{"compound": "a free-standing (111) film of 2 cation layers cut from cubic (Fm-3m) ZrO2", "system": "bare, held to its symmetry", "method": "r2SCAN+rVV10", "remark": "not checked against measurements; keeps its phase only while its symmetry is held", "effective co-ordination number of cation layer 1, counting inwards from each face and averaging the two": 6.9}
{"compound": "free-standing (111) slab of monoclinic (P21/c) Hf0.5Zr0.5O2 with 8 cation layers", "system": "Hf and Zr ordered on alternate planes, bare slab with its in-plane cell relaxed, areas taken before relaxation", "method": "r2SCAN+rVV10", "remark": "not checked against measurements", "effective coordination number in cation layer 1, counted from the surface with the higher vacuum level": 5.6, "effective coordination number in cation layer 2, counted from the surface with the higher vacuum level": 6.7, "effective coordination number in cation layer 3, counted from the surface with the higher vacuum level": 6.7, "effective coordination number in cation layer 4, counted from the surface with the higher vacuum level": 6.7, "effective coordination number in cation layer 5, counted from the surface with the higher vacuum level": 6.7, "effective coordination number in cation layer 6, counted from the surface with the higher vacuum level": 6.7}
{"compound": "freestanding HfO2 membrane with (010) faces and 6 cation layers, derived from the polar oIII polymorph (Pca2_1)", "system": "polar axis: c, adsorbed HF: 1 per face, cell area: 26 Å²", "method": "r2SCAN+rVV10", "remark": "not checked against measurements", "effective co-ordination number of cation layer 1, counting inwards from each face and averaging the two": 5.9, "effective co-ordination number of cation layer 2, counting inwards from each face and averaging the two": 6.8, "effective co-ordination number of cation layer 3, counting inwards from each face and averaging the two": 6.9}